| Compound | Symmetry | Case | experiment | Method | Remark | Result |
|---|---|---|---|---|---|---|
| In₂Ga₂PSb₃ | #156 | - | - | r2SCAN0 | doubtful | theoretical minimum direct band gap 0.534 eV |
| ZnTe | P6422 | -2.4% biaxial strain in the (11-20) plane | unstrained ZnTe (cubic, F-43m): band gap = 2.26 eV (300 K) | QSGW | - | theoretical minimum direct band gap 1.702 eV |
| MgZnPI | Pmm2 | - | - | GGA-PBEsol | - | theoretical minimum direct band gap 1.976 eV |
| Ge₄SPoTe₂ | #42 | - | - | MN15 | doubtful | theoretical minimum direct band gap 1.823 eV |
| ordered W₀.₂₅Mo₀.₇₅Se₂ | #187 | under biaxial strain of -1% in the (0001) plane | - | rev-vdW-DF2 | - | theoretical minimum direct band gap 1.415 eV |
| C₆H₄BBrO₂ | #15 | -2.25% equibiaxial strain in (001), other strain components zero | - | HSE06+D3 | - | theoretical minimum direct band gap 4.815 eV |
| Zn₂CdPb₄STe₆ | #8 | - | - | HSE | - | theoretical minimum direct band gap 1.567 eV |
| K₅PdAgO₂ | #123 | ε_[001] = +1%, uniaxial | - | HSE | - | theoretical minimum direct band gap 1.038 eV; E(ε) − E(0) 0.456 meV/atom; tension-positive uniaxial stress 0.552 GPa |
| C20H12N4S4 | C2/c | at 2 GPa | - | HSE06+D3(BJ) | - | theoretical minimum direct band gap 1.802 eV |
| MoSiGe | #153 | - | - | B1WC | - | theoretical minimum direct band gap 1.119 eV |
| Ga₂Al₂NAs₃ | #8 | - | - | HSE | - | theoretical minimum direct band gap 0.252 eV |
| C₁₆H₁₂N₈O₂ | #2 | - | - | DFT-LDA | - | theoretical minimum direct band gap 2.089 eV |
| rock salt cadmium monoxide | - | - | smallest direct gap = 2.35 eV (295 K) | HSE | - | theoretical minimum direct band gap 2.264 eV |
| Rb2PdF3Cl | Amm2 | - | - | HSE | - | theoretical minimum direct band gap 3.672 eV |
| Mg₂Hg₂ZnS₅ | #160 | - | - | GGA-PBEsol | - | theoretical minimum direct band gap 0.510 eV |
| zirconium disulphide | #186 | under biaxial strain of -0.5% in the (0001) plane | - | SCAN+rVV10 | - | theoretical minimum direct band gap 1.918 eV |